First-principles data

r2SCAN predicts that Cl substituting for Si at the coincidence interface of tetragonal WSi2(110) with N-terminated TiN(111) (one solute atom per 0.71 nm², matched at 4:9 surface cells, rotated by 0.2°, TiN strained by 1.2% and 0.4%) (remark: not checked against measurements; an idealized interface, with no sites tried inside the TiN) has a free-surface segregation energy from a substitutional site in bulk WSi2 (negative if bound) (solute on the WSi2 fracture surface) of -6.95 eV.

r2SCAN predicts that Cl substituting for Si at the coincidence interface of tetragonal WSi2(110) with Si-terminated 3C-SiC(111) (one solute atom per 0.71 nm², matched at 4:9 surface cells, rotated by 0.2°, SiC strained by -1.7% and -2.5%) (remark: not checked against measurements; an idealized interface, with no sites tried inside the SiC; includes a transfer of charge that parted faces wouldn't have) has a free-surface segregation energy from a substitutional site in bulk WSi2 (negative if bound) (solute on the SiC fracture surface) of -6.24 eV.